Crystal  System  Theory  Remark  Decadic logarithm of the forward rate coefficient in s⁻¹ at 200 °C  Decadic logarithm of the forward rate coefficient in s⁻¹ at 300 °C  Decadic logarithm of the forward rate coefficient in s⁻¹ at 400 °C
the reaction Ru(tmm)(CO)3* → Ru(CH2C(CH)CH2)(CO)3* + H* on Al/Ru-terminated RuAl(110)  tmm: trimethylenemethane  harmonic transition-state theory on r²SCAN+rVV10//rev-vdW-DF2  the same calculation in rev-vdW-DF2 missed its lab check on barriers; a pose with a barely broken bond is lower; the slab's lower magnetic state isn't used  11.6  11.8  12.0